Calculated properties

formula, space group, case, theory, result, measured
Cu2S2SiTe, "Imm2, No. 44", at a pressure of 12 GPa, DFT (PBEsol), minimum optical phonon frequency ω_min at the Γ point (imaginary modes negative) 47.87 cm^-1, -
cubic calcium fluoride, -, -, AFQMC, bulk modulus B_0 90 GPa, bulk modulus = 82.74 GPa
CoMnTe, "F-43m, No. 216", +1.5% [111] uniaxial strain, HSE06 hybrid DFT, magnetization M 1.33 μ_B/atom, -
Mg5O7Zn2, "I4/mmm, No. 139", at a pressure of 2.5 GPa, r2SCAN meta-GGA, V/N 9.3 Å3/atom, -
Nb4Ni4SiGe3, I4mm, +0.75% uniaxial strain along [110], DFT (PBEsol), minimum optical phonon frequency ω_min at the Γ point (imaginary modes negative) 109.4 cm^-1, -
MgCdHgS3, Imm2, -, DFT (PBEsol), ΔH_f -0.75 eV/atom, -
Sc8Zr2MgZn, I4/mmm, -, MS-PBEl, "near-Fermi-level density of states (DOS, window half-width ≈ 0.4 eV) 1.274 states/eV per atom", -
C3Ge2Si3, "Pm, No. 6", -, rVV10, V/N 13.7 Å3/atom, -